Calculated properties

| crystal | case | functional | remark | principal ⁶⁹Ga hyperfine value (smallest in size) [MHz] | principal ⁶⁹Ga hyperfine value (middle in size) [MHz] | principal ⁶⁹Ga hyperfine value (largest in size) [MHz] |
|---|---|---|---|---|---|---|
| gallium(III) nitride | nearest-neighbor Li_{Ga}–Mg_{Ga} pair, charge -1, spin 1, about Cs symmetry, nucleus: Ga with 4 N at 1.95 Å, 5.99 Å from the atom with the most spin | DFT-HSE06 | the isotropic part lacks core polarization | -5.16 | -5.83 | -6.02 |
| β-gallium(III) oxide | nearest-neighbor Ca_{Ga}–Ge_{Ga} pair, charge +1, spin 1/2, on the Ga site with 4 O at a mean 1.84 Å and the Ga site with 6 O at a mean 2.00 Å, about C1 symmetry, nucleus: Ga with 6 O at 1.93 to 2.07 Å, 2.07 Å from the atom with the most spin | DFT-HSE06 | the isotropic part lacks core polarization | -43.3 | -44.1 | -45.4 |